Computed values

Calculations on tetragonal Co4Rh (No. 139) with r2SCAN meta-GGA yield a transverse wave speed cT in a polycrystalline solid of 3.216 km/s and a θD from elastic constants of 472.0 K.
Calculations on monoclinic ordered Zn0.2Cd0.8Se0.4S0.6 (No. 5) with PET-MAD-S 1.6 (machine-learned potential) yield a transverse wave speed cT in a polycrystalline solid of 1.890 km/s and a θD from elastic constants of 215.6 K.
Calculations on monoclinic LuYSrF8 (No. 5) with PET-MAD-S 1.6 (machine-learned potential) yield a transverse wave speed cT in a polycrystalline solid of 2.399 km/s and a θD from elastic constants of 341.6 K.
With r2SCAN meta-GGA, we obtain for orthorhombic GaIn2Pt5 (No. 55) a transverse wave speed cT in a polycrystalline solid of 1.386 km/s and a θD from elastic constants of 184.9 K.
With MACE-MPA-0 (machine-learned potential), we obtain for monoclinic ordered Zn0.75Hg0.25Se (No. 8) a transverse wave speed cT in a polycrystalline solid of 1.854 km/s and a θD from elastic constants of 210.5 K.
With SevenNet-0 (machine-learned potential), we obtain for monoclinic Ni4Ru5CoRh2 (No. 8) a transverse wave speed cT in a polycrystalline solid of 2.106 km/s and a θD from elastic constants of 303.4 K.
Calculations on monoclinic PtPd7Zr4Mg4 (No. 8) with SevenNet-l3i5 (machine-learned potential) yield a transverse wave speed cT in a polycrystalline solid of 1.820 km/s and a θD from elastic constants of 232.5 K.
With SevenNet-l3i5+D3(BJ) (machine-learned potential), we obtain for monoclinic Al2Ga2InYN6 (No. 5) a transverse wave speed cT in a polycrystalline solid of 3.327 km/s and a θD from elastic constants of 475.3 K.
Calculations on trigonal Rb3Te2Se (No. 143) with SevenNet-0+D3(BJ) (machine-learned potential) (remark: doubtful: it relaxed to a cell whose proportions differ from the given one's by over 8%) yield a transverse wave speed cT in a polycrystalline solid of 1.574 km/s and a θD from elastic constants of 150.8 K.
Calculations on monoclinic Pt5Te (No. 12) with DFT (PBEsol) yield a transverse wave speed cT in a polycrystalline solid of 1.415 km/s and a θD from elastic constants of 189.3 K.
Calculations on monoclinic ordered Sc2AgZn0.5Cd0.5 (No. 12) with PET-OMat-S (machine-learned potential) yield a transverse wave speed cT in a polycrystalline solid of 2.337 km/s and a θD from elastic constants of 284.6 K.
Calculations on CdHg5S2Se4 (P1) with PET-OMAD-S (machine-learned potential) yield a transverse wave speed cT in a polycrystalline solid of 1.359 km/s and a θD from elastic constants of 151.3 K.
Calculations on orthorhombic ordered Ba0.5Sr0.5Ga2Te4 (No. 21) with MACE-MPA-0 (machine-learned potential) yield a transverse wave speed cT in a polycrystalline solid of 1.678 km/s and a θD from elastic constants of 168.3 K.
With EAM (force field), we obtain for monoclinic Pd5CoFe4Ni4 (No. 6) a transverse wave speed cT in a polycrystalline solid of 2.287 km/s and a θD from elastic constants of 328.1 K.
Calculations on FeNiGa6 (Pmn21) with MACE-MPA-0 (machine-learned potential) yield a transverse wave speed cT in a polycrystalline solid of 2.577 km/s and a θD from elastic constants of 338.6 K.
With PET-OMAD-S (machine-learned potential), we obtain for Pt8CuAg3Ga4 (Immm) a transverse wave speed cT in a polycrystalline solid of 1.681 km/s and a θD from elastic constants of 230.8 K.